Simulation summary

[rev-vdW-DF2] HCHO adsorbed on Ru(0001) precovered with 5.9 CH3 per nm², 1.02 nm² cell (remark: this method missed its lab check on clean surfaces): adsorption energy E_ads (negative = bound) = -1.15 eV, weakening of adsorption relative to the clean surface (positive if weaker) = 0.25 eV
[rev-vdW-DF2] MoCp2Cl2 adsorbed on Mo(110) precovered with 1.7 (Cp) per nm², 1.75 nm² cell (remark: this method missed its lab check on clean surfaces; an adsorbed state may be short-lived): adsorption energy E_ads (negative = bound) = -2.54 eV